According to rev-vdW-DF2//r2SCAN+rVV10, Si(OEt)4 adsorbed on hydroxylated β-Ga2O3(010), with 5.8 terminal OH and 5.8 bridging OH per nm² (intact molecule, surface coverage 0.73 nm^-2) (remark: not checked against measurements) has an adsorption energy (negative if bound) of -0.91 eV.
According to HSE06 on r2SCAN geometries, Cl on C's site at the Si core of the Frank partial of vacancy type in SiC [P63mc] (4H polytype, Burgers vector 1/4[0001], line along ⟨11-20⟩, fault plane (0001), lowest core structure found, one defect per 12.3 Å of line) (remark: not checked against measurements; an electronic state is unsure) has a most stable charge state (at the core, Fermi level at mid-gap) of 1 e, a most stable charge state (in the bulk, Fermi level at mid-gap) of 3 e, a transition level above the bulk valence band (+3/+1, at the core) of 1.03 eV, a transition level above the bulk valence band (+3/+2, in the bulk) of 1.85 eV, a transition level above the bulk valence band (+2/+1, in the bulk) of 2.23 eV and a transition level above the bulk valence band (+1/0, in the bulk) of 2.52 eV.
At the rev-vdW-DF2//r2SCAN+rVV10 level, the reaction SiH2(NHtBu)2 → SiH2(NHtBu)* + NHtBu* (dissociative adsorption) on TiN(100) surface, no adsorbates or surface termination groups (in-plane supercell area 1.16 nm²) (remark: r2SCAN+rVV10 missed its lab check on barriers; a higher saddle may lie on the way; its electronic state is in doubt; the saddle may be that of another motion) shows an activation barrier (from the adsorbed state) of 1.23 eV, a transition-state energy (relative to the separated reactants) of -0.92 eV, a reverse barrier of 0.09 eV and an overall barrier (largest rise from any state to a later one) of 1.23 eV.
According to r2SCAN on HSE06 geometries, fluorine on the oxygen site neighboring hydrogen in an interstitial position in hafnium oxide HfO2 [Pca2_1] (charge -1, spin 1/2, on the O site with 3 Hf at a mean 2.10 Å, about C1 symmetry, nucleus: Hf with 7 O at 2.03 to 2.26 Å, 5.88 Å from the atom with the most spin) (remark: hardly checked against measurements for such a metal; this charge is never the stable one; the electron may be partly the host's own; the orbital term is left out, and may be large; the isotropic part lacks core polarization) has an isotropic ¹⁷⁷Hf hyperfine coupling a of 23.0 MHz and an axial ¹⁷⁷Hf hyperfine coupling b (A∥ = a + 2b) of 0.41 MHz.
At the rev-vdW-DF2 level, Al(N(CH3)2)(acac) adsorbed on Al-terminated NiAl(100) (acac: acetylacetonate) shows a net Bader charge on the adsorbate of -2.39 e, a work function change on adsorption (one adsorbate per 1.49 nm²) of -0.29 eV and a highest harmonic wavenumber of the adsorbate of 3033 cm-1.
At the DFT (r2SCAN) level, Cr on B's site in BN [F-43m] (net spin 2 μB at charge +1 and 3 μB at charge 0) (remark: such energies were too low in their lab check) shows a vertical emission energy if radiative (electron capture at charge +1) of 1.87 eV, a vertical photoionization energy (electron release from charge 0) of 3.08 eV, a vertical emission energy if radiative (hole capture at charge 0) of 1.91 eV and a vertical photoionization energy (hole release from charge +1) of 3.12 eV.
At the r2SCAN+rVV10 on rev-vdW-DF2 geometries level, an ordered monolayer of the thiol C12H23F3S (R-SH → RS* + ½ H2, R = 12,12,12-trifluorododecyl) on clean Ni(111) (remark: this kind of calculation missed its lab check) shows a packing density with the lowest energy per molecule (out of 3.21, 3.85 and 4.81) of 3.21 molecules/nm².
At the BEEF-vdW on rev-vdW-DF2 geometries level, an ordered monolayer of the phosphonic acid C2H7O3P (R-PO(OH)2 → RPO3H* + H*, R = ethyl, H* on a surface anion) on bare wurtzite ZnO(10-10) (2.39 molecules per nm², 2 per cell) (remark: not checked against measurements; protons moved, so the layer isn't quite the equation's product) shows a reaction energy per molecule (from the uncoated surface and the gas, negative if favourable) of -3.09 eV.